Calculated properties

With detailed balance with unit sticking on rev-vdW-DF2, we obtain for CH₃CCH* on Al-terminated θ-CuAl₂(001) (remark: this method missed its lab check on binding energies) a lg(k_des/s⁻¹) at T = 200 °C of -5.9, a lg(k_des/s⁻¹) at T = 300 °C of -1.9 and a lg(k_des/s⁻¹) at T = 400 °C of 0.8.

With detailed balance with unit sticking on rev-vdW-DF2, we obtain for NH₃(ads) on Si-terminated TiSi₂(111), C54 phase (remark: this method missed its lab check on binding energies) a lg(k_des/s⁻¹) at T = 200 °C of 9.6, a lg(k_des/s⁻¹) at T = 300 °C of 10.6 and a lg(k_des/s⁻¹) at T = 400 °C of 11.3.

Calculations on AlCl adsorbed on Al/Rh-terminated RhAl(110) with detailed balance with unit sticking on r2SCAN+rVV10//rev-vdW-DF2 (remark: the same calculation in rev-vdW-DF2 missed its lab check on binding energies) yield a lg(k_des/s⁻¹) at T = 200 °C of -21.3, a lg(k_des/s⁻¹) at T = 300 °C of -14.8 and a lg(k_des/s⁻¹) at T = 400 °C of -10.3.

With detailed balance with unit sticking on rev-vdW-DF2, we obtain for SiCl₄ adsorbed on the Ni/Si termination of NiSi(111) (remark: this method missed its lab check on binding energies) a lg(k_des/s⁻¹) at T = 200 °C of 12.0, a lg(k_des/s⁻¹) at T = 300 °C of 12.5 and a lg(k_des/s⁻¹) at T = 400 °C of 12.9.

Calculations on CHCOH adsorbed on Rh(111) with detailed balance with unit sticking on optB88-vdW//rev-vdW-DF2 (remark: the same calculation in rev-vdW-DF2 missed its lab check on binding energies) yield a lg(k_des/s⁻¹) at T = 200 °C of -17.2, a lg(k_des/s⁻¹) at T = 300 °C of -11.1 and a lg(k_des/s⁻¹) at T = 400 °C of -6.8.

Calculations on Al(dmap)(CH3)2 adsorbed on Al/Ni-terminated NiAl(110) (dmap: 1-dimethylamino-2-propoxide) with detailed balance with unit sticking on optB88-vdW//rev-vdW-DF2 (remark: the same calculation in rev-vdW-DF2 missed its lab check on binding energies) yield a lg(k_des/s⁻¹) at T = 200 °C of 2.4, a lg(k_des/s⁻¹) at T = 300 °C of 5.1 and a lg(k_des/s⁻¹) at T = 400 °C of 7.0.

Calculations on adsorbed CH₃NCH₂ on Al-terminated Al₃Ta(110) with detailed balance with unit sticking on optB88-vdW//rev-vdW-DF2 (remark: the same calculation in rev-vdW-DF2 missed its lab check on binding energies) yield a lg(k_des/s⁻¹) at T = 200 °C of 1.6, a lg(k_des/s⁻¹) at T = 300 °C of 4.4 and a lg(k_des/s⁻¹) at T = 400 °C of 6.4.

With detailed balance with unit sticking on RPBE//rev-vdW-DF2, we obtain for the Al(CH₃)₂Br/Mo(321) adsorption system (remark: the same calculation in rev-vdW-DF2 missed its lab check on binding energies; some starts fell apart, so it may be short-lived) a lg(k_des/s⁻¹) at T = 200 °C of 2.7, a lg(k_des/s⁻¹) at T = 300 °C of 5.4 and a lg(k_des/s⁻¹) at T = 400 °C of 7.3.

With detailed balance with unit sticking on r2SCAN+rVV10//rev-vdW-DF2, we obtain for Al(CH3)2Br adsorbed on Al-terminated Al3Ti(110) (remark: the same calculation in rev-vdW-DF2 missed its lab check on binding energies; an adsorbate has partly split; some starts fell apart, so it may be short-lived) a lg(k_des/s⁻¹) at T = 200 °C of 5.0, a lg(k_des/s⁻¹) at T = 300 °C of 7.1 and a lg(k_des/s⁻¹) at T = 400 °C of 8.6.

Calculations on AlH2(EtCp) adsorbed on Al/Co-terminated CoAl(110) with detailed balance with unit sticking on optB88-vdW//rev-vdW-DF2 (remark: the same calculation in rev-vdW-DF2 missed its lab check on binding energies; some starts fell apart, so it may be short-lived) yield a lg(k_des/s⁻¹) at T = 200 °C of -18.8, a lg(k_des/s⁻¹) at T = 300 °C of -12.0 and a lg(k_des/s⁻¹) at T = 400 °C of -7.3.

Calculations on the SiHF₃–MoSi₂(110) adsorption system (tetragonal substrate, molybdenum/silicon surface termination) with detailed balance with unit sticking on optB88-vdW//rev-vdW-DF2 (remark: the same calculation in rev-vdW-DF2 missed its lab check on binding energies) yield a lg(k_des/s⁻¹) at T = 200 °C of 5.1, a lg(k_des/s⁻¹) at T = 300 °C of 6.9 and a lg(k_des/s⁻¹) at T = 400 °C of 8.2.

Calculations on c-CH₂CH₂CH₂CH₂CH₂ on Al₃Sc(111) with mixed Al/Sc termination with detailed balance with unit sticking on optB88-vdW//rev-vdW-DF2 (remark: the same calculation in rev-vdW-DF2 missed its lab check on binding energies) yield a lg(k_des/s⁻¹) at T = 200 °C of 11.1, a lg(k_des/s⁻¹) at T = 300 °C of 11.9 and a lg(k_des/s⁻¹) at T = 400 °C of 12.5.

With detailed balance with unit sticking on RPBE//rev-vdW-DF2, we obtain for WO3 adsorbed on W(110) (remark: the same calculation in rev-vdW-DF2 missed its lab check on binding energies) a lg(k_des/s⁻¹) at T = 200 °C of -33.4, a lg(k_des/s⁻¹) at T = 300 °C of -24.6 and a lg(k_des/s⁻¹) at T = 400 °C of -18.4.

Calculations on the Al(N(CH₃)₂)Cl₂ adspecies on (110)-oriented, aluminum-terminated gamma TiAl with detailed balance with unit sticking on r2SCAN+rVV10//rev-vdW-DF2 (remark: the same calculation in rev-vdW-DF2 missed its lab check on binding energies; the slab's lower magnetic state isn't used) yield a lg(k_des/s⁻¹) at T = 200 °C of -8.8, a lg(k_des/s⁻¹) at T = 300 °C of -4.1 and a lg(k_des/s⁻¹) at T = 400 °C of -0.9.

With detailed balance with unit sticking on r2SCAN+rVV10//rev-vdW-DF2, we obtain for the CH₃NCO/Ru(101̄1) adsorption system (remark: the same calculation in rev-vdW-DF2 missed its lab check on binding energies) a lg(k_des/s⁻¹) at T = 200 °C of -7.4, a lg(k_des/s⁻¹) at T = 300 °C of -3.0 and a lg(k_des/s⁻¹) at T = 400 °C of 0.1.

Calculations on IrH(PF₃)₄ adsorbed on the Al/Ir termination of IrAl(110) with detailed balance with unit sticking on r2SCAN+rVV10//rev-vdW-DF2 (remark: the same calculation in rev-vdW-DF2 missed its lab check on binding energies) yield a lg(k_des/s⁻¹) at T = 200 °C of 10.8, a lg(k_des/s⁻¹) at T = 300 °C of 11.9 and a lg(k_des/s⁻¹) at T = 400 °C of 12.7.